Simulation summary

compound	space group	case	method	near-Fermi-level density of states (DOS, window half-width ≈ 0.2 eV) [states/eV per atom]	average band velocity magnitude at EF [10⁵ m/s]
Cu2NF	P-4m2, No. 115	-2.4% biaxial strain in the (001) plane	DFT-r2SCAN	0.318	3.548